Calculated properties

[r²SCAN] anti-Ruddlesden-Popper Na₄OI₂, (100) facet, terminated by Na₄OI₂ over Na₄OI₂, from the bulk band edges: ionization potential = 4.59 eV